LaAlSi (space group I41md) (+2% biaxial strain in the (001) plane, other dimensions held) was studied in r2SCAN, where its strain energy per atom equals 9.770 meV/atom and its mean in-plane stress (negative in compression) equals 3.299 GPa. Within PBEsol, barium nickel molybdenum sulfide (Ba2NiMoS6) (space group Fm-3m) is found to have a computed VBM–CBM gap of 0.0 eV. Within PBEsol, nickel aluminum fluoride (NiAlF5) (space group C2/m) (biaxially strained by -0.8% in the (001) plane) is found to have a largest local spin magnetic moment μ_spin of 1.696 Bohr magnetons, a strain energy per atom of 1.818 meV/atom and a mean in-plane stress (negative in compression) of -2.436 GPa. Au (space group Fm-3m) (at 4 GPa) was studied in PW91, where its DOS within ~0.2 eV of E_F equals 0.288 states/eV per atom and its average band velocity magnitude at E_F equals 13.41 10⁵ m/s.